PBEsol ΔSCF on HSE06+D3(BJ) geometries gives an S atom (bonded to 3 Mo at 2.36 to 2.37 Å; 3.2 Å from the defect's centre; 1.5 Å into the monolayer MoS2 from the other interface) at an S vacancy (charge -1; spin moment 1 μB; 1.6 Å into the monolayer MoS2 from the interface) in a stack of monolayer MoS2 capped with amorphous Al2O3 (remark: atoms' shifts narrowly missed their lab check; one small model of the interface) an initial-state part of the S 2p shift (relative to the mean line inside the monolayer MoS2 without the defect) of -0.63 eV and a final-state (screening) part of the S 2p shift (relative to the mean line inside the monolayer MoS2 without the defect) of 0.15 eV.